{"formula": "MgCu2-type BaPt2", "case": "substitutional copper impurity at the platinum site (Cu(Pt)), 1 in 16", "xc": "LDA", "remark": "doubtful: it includes the strain energy of another functional's geometry", "substitution energy E_sub [eV]": 1.16}
{"formula": "akimotoite (MgSiO3)", "sg": "R-3", "case": "W substituting for Si, 1 in 8", "xc": "optB86b-vdW", "remark": "doubtful: it includes the strain energy of another functional's geometry", "substitution energy E_sub [eV]": 5.01}
{"formula": "211 MAX phase Nb2AlC", "case": "substitutional antimony impurity at the aluminum site (Sb(Al)), 1 in 8", "xc": "r²SCAN", "remark": "doubtful", "substitution energy E_sub [eV]": 0.67}
{"formula": "rock-salt strontium oxide", "sg": "Fm-3m", "case": "substitutional silver impurity at the strontium site (Ag(Sr)), 1 in 16", "xc": "PBEsol", "substitution energy E_sub [eV]": 5.99}
{"formula": "Ba3 Ni1 O5", "sg": "I4/mcm", "case": "substitutional fluorine impurity at the oxygen site (F(O)) (next to 6 Ba), 1 in 20", "xc": "PBEsol", "substitution energy E_sub [eV]": -3.27}
{"formula": "Ba4Ag2Ga", "sg": "R-3m", "case": "Cd substituting for Ag, 1 in 8", "xc": "PBEsol", "substitution energy E_sub [eV]": -0.15}
{"formula": "Al16 Rh7 Ti6", "sg": "Fm-3m", "case": "substitutional hafnium impurity at the titanium site (Hf(Ti)), 1 in 6", "xc": "HSE06", "remark": "doubtful: it includes the strain energy of another functional's geometry", "substitution energy E_sub [eV]": -0.28}
{"formula": "CaZn", "sg": "P63/mmc", "case": "Li substituting for Zn (site 2 of 2), 1 in 16", "xc": "PBEsol", "substitution energy E_sub [eV]": 0.65}